At the PET-MAD-S 1.6 (machine-learned potential) level, La3Au3Sb2AsH3 in R3 shows a lowest optical-branch frequency at the BZ center (negative for an imaginary mode) of 34.88 cm-1.
According to PET-OMat-S (machine-learned potential), TaWN2 in P-6m2 (-3.6% biaxial strain in the (0001) plane, other dimensions held) has a lowest optical-branch frequency at the BZ center (negative for an imaginary mode) of 132.7 cm-1.